rev-vdW-DF2 gives Na2In2S3Se (No. 5) (remark: doubtful: it includes the strain energy of another functional's geometry) a formation energy per atom of -0.90 eV/atom.

r2SCAN+D4 gives MgLa4Zn (P4/mmm) a volume of 30.9 A^3/atom.

HSEsol+SOC gives BeGePAs (Cc) a Θ_D (elastic) of 491.3 K.

PET-MAD-S 1.6 (machine-learned potential) gives NaLaTe2 (No. 166) a G_H of 16.89 GPa, an E_VRH of 42.14 GPa, an elastic modulus C11 of 57.95 GPa, an elastic modulus C12 of 17.15 GPa, an elastic modulus C13 of 16.18 GPa and an elastic modulus C33 of 39.56 GPa.

r²SCAN predicts that Nb2TaMo3 (No. 99) has an average DOS within approximately ±0.2 eV of the Fermi level of 0.622 states/eV per atom, a ħω_p (directional average) of 6.970 eV, a ħω_p,ab of 7.460 eV, a Drude ħω_p (c-axis component) of 5.870 eV, a product of resistivity and electron mean free path, averaged over directions of 7.831 10⁻¹⁶ Ω m² and a (ρλ)_ab of 6.855 10⁻¹⁶ Ω m².

PET-OMat-S+D3(BJ) (machine-learned potential) predicts that In2Sb2S3Se3 (R3m) (+2% biaxial strain in the (0001) plane) has an E(ε) − E(0) of 6.008 meV atom⁻¹ and a ⟨σ_∥⟩ (tension positive) of 1.963 GPa.

HSE predicts that Hf3C (No. 71) has a formation energy per atom of -0.49 eV/atom.

HSE gives Ga3AlN3Sb (Cm) (remark: without LO-TO splitting) a highest optical phonon frequency at Γ of 608 cm^-1.

evGW@r2SCAN gives Ca6Se3O2 (No. 12) (under biaxial strain of -1% in the (001) plane) a theoretical lowest direct band-gap energy E_dir of 1.968 eV.

PBEsol+D3(BJ) gives BaCu2O2 (No. 141) a theoretical lowest direct band-gap energy E_dir of 1.296 eV.

HSE predicts that HfMoSi2C4 (P3m1) (-2% biaxial strain in the (0001) plane) has a theoretical bandgap of 0.00 eV.

SG4 predicts that Hf2ZrIn9 (No. 69) has an average DOS within approximately ±0.4 eV of the Fermi level of 0.367 states/eV per atom and a ΔH_mix relative to ZrIn3 (I4/mmm) and HfIn3 (I4/mmm) of -0.359 meV atom⁻¹.